First-principles data

compound	system	theory	Al–F distance of the newly created bond at the product geometry [Å]
hydroxyl-covered α-phase Al₂O₃(11̄02), terminal OH 4.1 nm⁻², bridging OH 4.1 nm⁻²	etch step *Al + *OH + HF(g) + H2O(g) → *Al-F + H2O(g) + H2O(g) (HF turning OH into H2O, with H2O as the proton's relay), cell area 1.22 nm²	r2SCAN+rVV10	1.73